Formula; Case; Theory; Remark; Reactive adsorption energy from the gas (negative if exothermic) [eV]
clean p(2×2) Si(100) with tilted (buckled) surface dimers and adsorbed N2O; coverage 0.85 per nm², reacted: split into N2 (unbound) and O (on Si), 1 N-O bond opened; r²SCAN+rVV10; "this method missed its lab check; other products may be lower"; -4.30